First-principles data

the reaction TiBr4* → TiBr3* + Br* on Al-terminated γ-TiAl(110) precovered with 6.6 C2H5 per nm², 1.37 nm² cell; optB88-vdW//rev-vdW-DF2 (remark: the same calculation in rev-vdW-DF2 missed its lab check on clean surfaces' barriers; the barrier may be too high, as the path starts above the reactants' lowest state; the surface itself rearranges; the layer rearranges into a higher form than its reference, and a lower one may exist; may include a further rebuilding of the surface); energy of the transition state relative to the gas-phase reactant 1.31 eV
gas-phase protolysis Ir(CH2CHCHCH2)Cp + HCl → Ir(CH2CHCHCH2)Cl + CpH; ωB97M-V//ωB97X-D3(BJ) (remark: this method missed its lab check on transition metals' reaction enthalpies); reaction enthalpy at 298 K 114.2 kJ/mol; Gibbs energy of reaction at 100 °C and 1 bar 95.7 kJ/mol; Gibbs energy of reaction at 200 °C and 1 bar 91.0 kJ/mol; Gibbs energy of reaction at 300 °C and 1 bar 86.7 kJ/mol; Gibbs energy of reaction at 400 °C and 1 bar 82.5 kJ/mol
V (#229), (110) cleavage; r2SCAN (remark: this method missed its lab check; r2SCAN probably overstates the clean faces' magnetism; leaves out plastic flow and lattice trapping); Griffith mode-I fracture toughness (lowest over the crack front's directions) 0.65 MPa m^0.5; Griffith mode-I fracture toughness (highest over the crack front's directions) 0.72 MPa m^0.5
monoclinic HfO2 (#14), Ba-Cu pair (Ba_Hf–Cu_i), in its lowest form at each charge; HSE06 (remark: not checked against measurements); change in formation energy at a hydrostatic volume change of -1.5% (charge -1, Fermi level at the valence band top) 441 meV; change in formation energy at a hydrostatic volume change of +1.5% (charge -1, Fermi level at the valence band top) -466 meV; change in formation energy at +2% biaxial strain in the (001) plane (charge -1, Fermi level at the valence band top) -1020 meV; change in formation energy at -1% strain under uniaxial stress along [100] (charge -1, Fermi level at the valence band top) 185 meV; change in formation energy at +1% strain under uniaxial stress along [100] (charge -1, Fermi level at the valence band top) -196 meV
ordered Hf0.5Zr0.5O2 (#7), W-H pair (W_Hf–H_i), polar orthorhombic phase, Hf and Zr in alternate (001) planes, charge -1, spin 1, about C1 symmetry, nucleus: O with 1 Hf at 2.03 Å and 2 Zr at 2.03 to 2.13 Å, 2.93 Å from the atom with the most spin; HSE06; principal ¹⁷O hyperfine value (smallest in size) -5.18 MHz; principal ¹⁷O hyperfine value (middle in size) -5.22 MHz; principal ¹⁷O hyperfine value (largest in size) -7.52 MHz; core-polarization part of the isotropic ¹⁷O hyperfine coupling 0.28 MHz
bimolecular gas-phase exchange W(CH3)F5 + Al(CH3)3 → W(CH3)2F4 + Al(CH3)2F; transition-state theory with Eckart tunneling on r2SCAN-D4//ωB97X-D3(BJ) (ωB97X-V for some structures) (remark: not checked against measurements; in ωB97M-V at 300 °C it's limited by collisions, so only an upper bound; overstated, as the saddle lies below the reactants); log10 of the rate constant in cm³ molecule⁻¹ s⁻¹ (100 °C, high-pressure limit) -9.5; log10 of the rate constant in cm³ molecule⁻¹ s⁻¹ (200 °C, high-pressure limit) -9.5; log10 of the rate constant in cm³ molecule⁻¹ s⁻¹ (300 °C, high-pressure limit) -9.5; log10 of the rate constant in cm³ molecule⁻¹ s⁻¹ (400 °C, high-pressure limit) -9.8
a-InGaZnO4 surface at a coverage of 6.9 OH/nm², band of the symmetric Si-Cl stretch of Cl bonded to Si (the 2nd highest in wavenumber of 3 such; one mode per cell) at the reacting site before the step O-Si(SiCl3)Cl2* + H2O → O-Si(SiCl3)Cl(OH)* + HCl (earlier: Si2Cl6 binds at O-H and loses Cl as HCl; SiCl3 = trichlorosilyl), 1.2 nm² cell; PBEsol (remark: one small patch, and a learned potential made the glass); mean length of the stretching bonds 2.059 Å
Co on W's site beside O on Se's site in free-standing monolayer 2H-WSe2; r2SCAN+rVV10 (remark: not checked against measurements); binding energy (positive if they attract) (between neutral defects) 0.25 eV